Calculated properties

compound & space group & theory & band center of the strongest IR absorption [cm⁻¹] & intensity of the strongest IR band [km/mol] & sum of IR intensities [km/mol] & highest polar LO phonon frequency [cm⁻¹] \\
\hline
α-MoO$_3$ & #62 & r2SCAN+rVV10 and r2SCAN & 534 & 1804 & 5648 & 1061 \\